[harmonic transition-state theory on r2SCAN+rVV10//rev-vdW-DF2] CCCCC* dissociation into CCC* and C2* on Rh(111) (remark: the same calculation in rev-vdW-DF2 missed its lab check on barriers; the slab's lower magnetic state isn't used): log10(kf/s⁻¹) at 200 °C = -3.5, log10(kf/s⁻¹) at 300 °C = -0.7, log10(kf/s⁻¹) at 400 °C = 1.3, log10 of the reverse rate constant in s⁻¹ at 300 °C, per site at unit coverages = 0.3
[harmonic transition-state theory on r2SCAN+rVV10//rev-vdW-DF2] elementary step *Zn(C₂H₅) + *MoO₂I₂ → *Zn(C₂H₅)I + *MoO₂I on the Mo(110) surface (remark: the same calculation in rev-vdW-DF2 missed its lab check on barriers; close to its periodic image, so may depend on the cell's size; no saddle, and the path may rise further; a reactant or product has no intact minimum): log10 of the forward rate constant in s⁻¹ at 200 °C, per site at unit coverages = 5.1, log10 of the forward rate constant in s⁻¹ at 300 °C, per site at unit coverages = 6.3, log10 of the forward rate constant in s⁻¹ at 400 °C, per site at unit coverages = 7.1
[harmonic transition-state theory on r2SCAN+rVV10//rev-vdW-DF2] surface reaction CH₃CH₂CHCH₂_ads → CH₃CHCHCH₂_ads + H_ads on single-crystal Ru(0001) (remark: the same calculation in rev-vdW-DF2 missed its lab check on barriers): log10(kf/s⁻¹) at 200 °C = 9.9, log10(kf/s⁻¹) at 300 °C = 10.5, log10(kf/s⁻¹) at 400 °C = 11.0, log10 of the reverse rate constant in s⁻¹ at 300 °C, per site at unit coverages = 5.9, log10 of the reactive sticking coefficient at 300 °C = 0.0
[harmonic transition-state theory on optB88-vdW//rev-vdW-DF2] reaction AlH2(N(CH3)3)* → AlH2* + N(CH3)3* on Al-terminated θ-CuAl2(001) (remark: the same calculation in rev-vdW-DF2 missed its lab check on barriers): log10(kf/s⁻¹) at 200 °C = 5.8, log10(kf/s⁻¹) at 300 °C = 7.2, log10(kf/s⁻¹) at 400 °C = 8.1, log10 of the reverse rate constant in s⁻¹ at 300 °C, per site at unit coverages = 7.6
[harmonic transition-state theory on r2SCAN+rVV10//rev-vdW-DF2] surface reaction CHCHCHCHCH_ads → CHCHCHCHC_ads + H_ads on single-crystal Ir(111) (remark: the same calculation in rev-vdW-DF2 missed its lab check on barriers): log10(kf/s⁻¹) at 200 °C = 11.6, log10(kf/s⁻¹) at 300 °C = 11.9, log10(kf/s⁻¹) at 400 °C = 12.1, log10 of the reverse rate constant in s⁻¹ at 300 °C, per site at unit coverages = 7.4
[harmonic transition-state theory on r2SCAN+rVV10//rev-vdW-DF2] the reaction SiHI* → SiH* + I* on Si-terminated MnP-type RhSi(011) (axes b < a < c) (remark: the same calculation in rev-vdW-DF2 missed its lab check on barriers): log10(kf/s⁻¹) at 200 °C = 9.7, log10(kf/s⁻¹) at 300 °C = 10.3, log10(kf/s⁻¹) at 400 °C = 10.7, log10 of the reverse rate constant in s⁻¹ at 300 °C, per site at unit coverages = 10.6
[harmonic transition-state theory on r2SCAN+rVV10//rev-vdW-DF2] elementary step Ir(C₂H₅)F₅* → IrF₅* + C₂H₅* on IrAl(110) with mixed Al/Ir termination (remark: the same calculation in rev-vdW-DF2 missed its lab check on barriers; only an estimate, as no saddle converged): log10(kf/s⁻¹) at 200 °C = 5.6, log10(kf/s⁻¹) at 300 °C = 7.1, log10(kf/s⁻¹) at 400 °C = 8.1, log10 of the reverse rate constant in s⁻¹ at 300 °C, per site at unit coverages = -1.3
[harmonic transition-state theory on RPBE//rev-vdW-DF2] CH₃I* → CH₃* + I* on Al/Sc-terminated Al₃Sc(111): log10(kf/s⁻¹) at 200 °C = 4.8, log10(kf/s⁻¹) at 300 °C = 6.2, log10(kf/s⁻¹) at 400 °C = 7.1, log10 of the reverse rate constant in s⁻¹ at 300 °C, per site at unit coverages = -4.5, log10 of the reactive sticking coefficient at 300 °C = -7.3